r2SCAN+rVV10 run on Tl₂SmTbS₄ (No. 10) finished: mh* (⊥ ab plane) = 0.21 m_0, b-axis hole effective mass = 0.55 m_0, hole mass along the a-axis = 0.55 m_0
r2SCAN+rVV10 run on Rb₂HgNp₃S₈ (No. 160) finished: mh (∥ ab) = 18 m_0, mh* (∥ c) = 20 m_0
r2SCAN+rVV10 run on Na₂HgIn₂Br₆ (No. 12) finished: effective mass of holes at an angle of 4° to [101] = 0.90 m_0, effective mass of holes at an angle of 13° to [101̄] = 9.9 m_0, b-axis hole effective mass = 21 m_0
r2SCAN+rVV10 run on TlCa2BiCl8 (P2/m) finished: hole effective mass along [101̄] = 0.78 m_0, b-axis hole effective mass = 1.6 m_0, effective mass of holes at an angle of 4° to [101] = 15 m_0
r2SCAN run on NaLa₂SbO₆ (No. 148) finished: mh (∥ ab) = 1.7 m_0, mh* (∥ c) = 2.3 m_0
r2SCAN+rVV10 run on Cr(O2)F4 (P-1) finished: effective mass of holes at an angle of 4° to [111] = 4.0 m_0
r2SCAN+rVV10 run on Rb3LiNp3S8 (R-3m) finished: mh (∥ ab) = 6.3 m_0, mh* (∥ c) = 19 m_0
r2SCAN run on Li₄RhZrO₆ (No. 5) finished: b-axis hole effective mass = 3.5 m_0, effective mass of holes at 8° to the a-axis = 4.6 m_0, hole eff. mass (8° from ab-plane normal) = 9.0 m_0